Simulation summary

Compound  Symmetry  Case  Theory  Remark  Result
m-ZrO₂  -  pair made of O-site Cl and an O-site vacancy (ClO–VO), charge -2, spin 1/2, on the O site with 4 Zr at a mean 2.21 Å and the O site with 3 Zr at a mean 2.09 Å, about C1 symmetry, nucleus: Cl with 3 Zr at 2.41 to 2.59 Å and 3 O at 2.67 to 2.73 Å, part of the defect, 4.38 Å from the atom with the most spin  HSE06  -  quadrupole coupling eQVzz/h of ³⁵Cl 8.59 MHz; field-gradient asymmetry η 0.70; net spin on the atom (in its Voronoi cell) 0.010 electrons; net p spin on the atom (in its PAW sphere) -0.002 electrons; net d spin on the atom (in its PAW sphere) 0.002 electrons
cubic diamond (C)  -  substitutional Cl (ClC), charge +2, spin 1/2, about C3v symmetry, nucleus: Cl with 4 C at 1.73 to 2.05 Å, part of the defect, 2.05 Å from the atom with the most spin  r²SCAN on HSE06 geometries  -  quadrupole coupling eQVzz/h of ³⁵Cl 56.9 MHz; net spin on the atom (in its Voronoi cell) 0.189 electrons
4H-SiC  No. 186  pair made of C-site Cl and the H interstitial (Cl(C)–Hᵢ), 4H polytype, charge +1, spin 1/2, on the quasi-cubic site of C, about C1 symmetry, nucleus: Cl with 4 Si at 2.21 to 2.51 Å, part of the defect, 2.51 Å from the atom with the most spin  HSE06  the sign means little, as η is near 1  quadrupole coupling eQVzz/h of ³⁵Cl 15.9 MHz; field-gradient asymmetry η 0.95